First-principles data

When the (0 1 0) facet of Y₆C₂PS₃ (C2/m) (5.6 Å slab) is calculated with r2SCAN+SOC, the work function is 2.62 eV.

When the (1 0 0) facet of calcium nickel ruthenium germanide CaNiRuGe₂ (I-4m2) (8.0 Å slab) is calculated with DFT (PBEsol), the work function is 4.16 eV.

We ran rVV10 on an isolated sheet of niobium tin sulfide NbSn₃S₈ (C2/m) (thickness 1 layer) (remark: doubtful) and found that its work function is 5.88 eV.

We ran DFT (PBEsol) on the (10-10) facet of Nb-Co-Al compound Nb₂CoAl₃ (P6₃/mmc) (8.9 Å slab) and found that its work function is 4.02 eV.

We ran DFT (PBEsol) on the (111) surface of Ca2Rh6B (Fm-3m) (9.3 Å film) and found that its work function is 3.98 eV.

When a (010)-oriented film of Ti-Rh compound TiRh₂ (t ≈ 8 Å, outermost Rh atoms replaced with Ir) is calculated with hybrid DFT (HSE06), the work function is 4.57 eV.

We ran DFT (LDA) on the (1 1 0) facet of germanium telluride (P4/m) (13.8 Å slab) and found that its work function is 4.66 eV. Experimentally, GeTe (R3m) has a work function of 4.8 eV (2e+20 carriers per cm³, p-type, from Al-Al2O3-GeTe junction, tunnelling).

We ran hybrid DFT (HSE06) on the (0001) surface of Pd3Se2 (R32) (10.4 Å film) and found that its work function is 5.37 eV.

When the (10-10) surface of Mg2Rh (P-62m) (19.4 Å film) is calculated with HSEsol, the work function is 3.75 eV.

We ran DFT (r2SCAN) on the (1 1 0) facet of Ti₂NbCN₂ (I4mm) (10.7 Å slab) and found that its work function is 3.08 eV.

We ran r2SCAN+SOC on the (11-20) facet of rubidium tungsten chloride RbWCl₆ (R-3m) (14.2 Å slab) and found that its work function is 5.38 eV.

We ran MVS on the (10-10) facet of Pt-Au compound PtAu (P6₃/mmc) (7.3 Å slab) and found that its work function is 5.22 eV.

We ran DFT (r2SCAN) on the (1 1 0) facet of Ru-Ni-Al compound RuNi₄Al₅ (P4/mmm) (6.2 Å slab) and found that its work function is 4.81 eV.

We ran DFT (r2SCAN) on the (0 1 0) facet of manganese iron germanide MnFeGe (Pmmn) (3.8 Å slab) and found that its work function is 4.60 eV.

We ran DFT (PBEsol) on the (1 1 0) facet of niobium monoxide (Pm-3m) (6.9 Å slab) and found that its work function is 3.09 eV.

When a (001)-oriented film of Cu-Al compound Cu₂Al (approximately 8 Å in thickness, {0001}-oriented in the parent hexagonal frame, indium in place of the outermost aluminum) is calculated with DFT (r2SCAN), the work function is 4.39 eV.

We ran vdW-DF2 on the (0 0 1) facet of lanthanum rhodium germanide LaRhGe₂ (Cmcm) (6.5 Å slab) and found that its work function is 3.76 eV.

When a (111)-oriented film of hafnium cobalt boride Hf₂Co₆B (film thickness ~9 Å, plane indexed on the ordered lattice) is calculated with DFT (r2SCAN) (remark: doubtful), the work function is 4.76 eV.

When the (11-20) facet of Y-Ni-Cu-Ga compound YNi₂CuGa₄ (R-3m) (6.1 Å slab) is calculated with DFT (PBEsol), the work function is 4.38 eV.

When the (001) surface of HoB12 (Fm-3m) (3.7 Å film) is calculated with DFT (PBEsol), the work function is 5.89 eV. As measured, HoB12 (phase not stated) has a work function of 4.43 eV (compact sample, effective value at 1900 K, thermionic emission).

When the (0 0 1) facet of Y-Co compound Y₃Co (Pnma) (6.2 Å slab) is calculated with BEEF-vdW, the work function is 3.29 eV.

We ran DFT (PBEsol) on the (1 1 0) facet of Sc-Ir-In compound Sc₅Ir₄In (P4/mmm) (8.8 Å slab) and found that its work function is 3.99 eV.

We ran r2SCAN+rVV10 on the (010) surface of Ti5TaCo6 (Cmmm) (12.5 Å film) (remark: doubtful) and found that its work function is 4.26 eV.

When the (10-10) facet of Zr-Rh-Au-Al compound Zr₃Rh₂AuAl₃ (P-62m) (6.3 Å slab) is calculated with MS-B86bl, the work function is 3.78 eV.

We ran DFT (r2SCAN) on the (0 0 1) facet of Ca-Mg compound Ca₄Mg (P-42₁c) (15.4 Å slab) and found that its work function is 2.79 eV.

When the (0 0 1) facet of copper(II) hexafluorozirconate (C2/m) (12.4 Å slab) is calculated with DFT (PBEsol), the work function is 7.90 eV.

When a (010) film of Ta2NbAsP2 (about 15 Å thick ({10-10} on the underlying hexagonal axes), with W for the outermost Ta) is calculated with DFT (r2SCAN), the work function is 4.56 eV.

When the (1 0 1) facet of Zr-Fe-Co compound Zr₅Fe₄Co (P4/mmm) (9.2 Å slab) is calculated with hybrid DFT (HSE06) (remark: doubtful), the work function is 3.61 eV.

When a (100) film of CoZnSn (about 10 Å thick (on the ordered crystal's own axes)) is calculated with DFT (r2SCAN), the work function is 4.56 eV.

We ran DFT (PBEsol) on the (0 1 0) facet of ruthenium bismuth antimonide RuBiSb (P2₁/c) (10.2 Å slab) (remark: doubtful) and found that its work function is 4.45 eV.

We ran DFT (PBEsol) on the (1 1 0) facet of Fe-Pt-Pd compound Fe₃PtPd₂ (Pmmm) (4.3 Å slab) and found that its work function is 4.96 eV.

When an isolated sheet of MoReS₃Te (Pm) (5 ML) is calculated with rVV10 (remark: doubtful), the work function is 4.03 eV.